tetragonal KFeP [P4/nmm] (at a pressure of 1.5 GPa) was studied in LDA, where its density of states within about 0.2 eV of the Fermi level equals 0.551 states/eV per atom.
Within WC, orthorhombic CrRh [Pmma] (+5.4% shear deformation between [010] and [001]) is found to have a density of states within about 0.2 eV of the Fermi level of 1.026 states/eV per atom and a mean Fermi velocity of 3.369 10⁵ m/s.
Within MGGAC, orthorhombic Ni5Al2In [Cmmm] is found to have a density of states within about 0.2 eV of the Fermi level of 0.481 states/eV per atom.
monoclinic Mo5Cu [C2/m] was studied in PBEsol, where its density of states within about 0.2 eV of the Fermi level equals 0.776 states/eV per atom.
hexagonal HfZrB4 [P6/mmm] (biaxial ε∥ = -2%, (10-10) plane) was studied in PBEsol, where its density of states within about 0.2 eV of the Fermi level equals 0.100 states/eV per atom, its energy relative to the unstrained cell equals 16.66 meV/atom and its mean in-plane stress, positive in tension equals -13.81 GPa.
trigonal VPtSSe3 [P3m1] (lattice parameters set to TaPtSSe3 values) was studied in r²SCAN+SOC, where its density of states within about 0.2 eV of the Fermi level equals 0.435 states/eV per atom, its largest spin moment on one atom equals 1.468 μB and its largest orbital moment on one atom, in size equals 0.033 μB.
Within r2SCAN, cubic BaSrTiRuO6 [F-43m] is found to have a density of states within about 0.2 eV of the Fermi level of 0.215 states/eV per atom, a spin polarisation near the Fermi level of -100 % and a largest spin moment on one atom of 1.249 μB.
rhombohedral MgVCl6 [R-3] was studied in PBEsol, where its density of states within about 0.2 eV of the Fermi level equals 0.661 states/eV per atom, its spin polarisation near the Fermi level equals 100 % and its largest spin moment on one atom equals 1.069 μB.
tetragonal Fe4Pd3Ni [I4/mmm] ((001) in-plane biaxial strain of +1.6%, no out-of-plane cell relaxation) was studied in PBEsol, where its density of states within about 0.2 eV of the Fermi level equals 0.680 states/eV per atom, its spin polarisation near the Fermi level equals -59.98 %, its largest spin moment on one atom equals 2.859 μB, its energy relative to the unstrained cell equals 8.381 meV/atom and its mean in-plane stress, positive in tension equals 6.591 GPa.
Within HSE06, trigonal Mg6Ir2Ag [P-3m1] is found to have a density of states within about 0.2 eV of the Fermi level of 0.366 states/eV per atom.
Within LDA, RuCoCu2Al6 [P3m1] is found to have a density of states within about 0.2 eV of the Fermi level of 0.346 states/eV per atom.
D03 Ni3Sn was studied in optB88-vdW, where its density of states within about 0.2 eV of the Fermi level equals 0.712 states/eV per atom and its mean Fermi velocity equals 4.640 10⁵ m/s.
Within PBEsol, tetragonal Ru6CoNi3 [P4mm] (biaxial ε∥ = -3.6%, (001) plane) is found to have a density of states within about 0.2 eV of the Fermi level of 1.306 states/eV per atom, a spin polarisation near the Fermi level of -2.85 %, an energy relative to the unstrained cell of 47.05 meV/atom and a mean in-plane stress, positive in tension of -18.34 GPa.
Within r²SCAN-L, orthorhombic Nb4ReMo [Cmmm] (at a pressure of 3 GPa) is found to have a density of states within about 0.2 eV of the Fermi level of 0.584 states/eV per atom.
Within HSE06, Pt2Pd3Si4 [P3m1] (at 10 GPa) is found to have a density of states within about 0.2 eV of the Fermi level of 0.241 states/eV per atom.
Within r2SCAN, HfTa2Zn3 [P4/mmm] is found to have a density of states within about 0.2 eV of the Fermi level of 0.463 states/eV per atom.
trigonal Ca2IrPtO6 [P-3m1] was studied in r2SCAN, where its density of states within about 0.2 eV of the Fermi level equals 0.624 states/eV per atom.
Within PBEsol, SrTiH4 [R-3m] (at 2 GPa) is found to have a density of states within about 0.2 eV of the Fermi level of 0.346 states/eV per atom.
Within PBEsol, tetragonal W4Ru5Al [P4/mmm] is found to have a density of states within about 0.2 eV of the Fermi level of 0.864 states/eV per atom.
tetragonal Ta8Mo [I4/mmm] was studied in LDA, where its density of states within about 0.2 eV of the Fermi level equals 1.160 states/eV per atom.
Al8GaSi [P1] was studied in PBEsol, where its density of states within about 0.2 eV of the Fermi level equals 0.408 states/eV per atom.
Within mBEEF, hexagonal Co3Pd [P-6m2] is found to have a density of states within about 0.2 eV of the Fermi level of 0.726 states/eV per atom, a mean Fermi velocity of 3.868 10⁵ m/s, a spin polarisation near the Fermi level of -61.54 % and a largest spin moment on one atom of 1.886 μB.
Within WC, cubic Ru7Co [Fm-3m] (biaxial ε∥ = +0.8%, (001) plane) is found to have a density of states within about 0.2 eV of the Fermi level of 1.088 states/eV per atom.
orthorhombic CsNaMgPb [Ama2] (ε_[001] = -1.5%, uniaxial) was studied in HSE06 (remark: doubtful: the average over energy may be far from the value at the Fermi level itself, and can even change the other way), where its density of states within about 0.2 eV of the Fermi level equals 0.186 states/eV per atom.
Within vdW-DF-cx, tetragonal YFe2Ge2 [I4/mmm] (lattice parameters set to YPt2Ge2 values) is found to have a density of states within about 0.2 eV of the Fermi level of 1.290 states/eV per atom, a spin polarisation near the Fermi level of -41.63 % and a largest spin moment on one atom of 1.852 μB.
tetragonal HfTiCu [P4/nmm] (biaxial ε∥ = -0.75%, (110) plane) was studied in r2SCAN, where its density of states within about 0.2 eV of the Fermi level equals 0.510 states/eV per atom, its energy relative to the unstrained cell equals 1.238 meV/atom and its mean in-plane stress, positive in tension equals -1.421 GPa.
Mg2Ni3Si Laves phase was studied in vdW-DF-C09, where its density of states within about 0.2 eV of the Fermi level equals 0.392 states/eV per atom.
Within AM05, L12 VPd3 (biaxial ε∥ = -0.5%, (001) plane) is found to have a density of states within about 0.2 eV of the Fermi level of 1.149 states/eV per atom, a spin polarisation near the Fermi level of 89.22 %, a largest spin moment on one atom of 1.278 μB, an energy relative to the unstrained cell of 0.690 meV/atom and a mean in-plane stress, positive in tension of -1.459 GPa.
MnRh2Ga [Fm-3m] was studied in N12-SX, where its density of states within about 0.2 eV of the Fermi level equals 0.391 states/eV per atom, its spin polarisation near the Fermi level equals 49.60 % and its largest spin moment on one atom equals 3.765 μB.
Within rVV10, cubic PuRh3 [Pm-3m] ((110) in-plane biaxial strain of +3%, no out-of-plane cell relaxation) is found to have a density of states within about 0.2 eV of the Fermi level of 4.266 states/eV per atom, a mean Fermi velocity of 1.037 10⁵ m/s, an energy relative to the unstrained cell of 36.40 meV/atom and a mean in-plane stress, positive in tension of 11.07 GPa.
monoclinic PtVMoS6 [Cm] (at a pressure of 4 GPa) was studied in r²SCAN+rVV10, where its density of states within about 0.2 eV of the Fermi level equals 0.315 states/eV per atom.
Within r²SCAN+SOC, trigonal Zr6Ge2N [P-31m] is found to have a density of states within about 0.2 eV of the Fermi level of 0.725 states/eV per atom.